First-principles data

RPBE against the same mixture relaxed again gives orthorhombic Rb2Mn3Te4 in Ibam (compare: mixture) an energy above the competing-phase mixture (RPBE) of -20 meV atom⁻¹.
RPBE against the same mixture relaxed again predicts that hexagonal Zr4SiC3 in P63/mmc (compare: mixture) has an energy above the competing-phase mixture (RPBE) of 38 meV atom⁻¹.
RPBE against the same mixture relaxed again gives tetragonal Zr2CuSb3 in P-4m2 (compare: mixture) an energy above the competing-phase mixture (RPBE) of 48 meV atom⁻¹.
RPBE against the same mixture relaxed again gives monoclinic Y4Ga2O9 in P21/c (compare: mixture) an energy above the competing-phase mixture (RPBE) of 1 meV atom⁻¹.
RPBE against the same mixture relaxed again predicts that orthorhombic ScGe2 in Cmcm (compare: mixture) has an energy above the competing-phase mixture (RPBE) of -2 meV atom⁻¹.